Simulation summary

With r²SCAN+rVV10, we obtain for the hexagonal CsNaY3O2F9 (10-10) surface (P-6m2, No. 187) a surface energy of 0.68 J/m².
Calculations on the tetragonal GaLiGe2N4 (1 1 0) surface (I-42m, No. 121) with r²SCAN yield a surface energy of 2.21 J/m².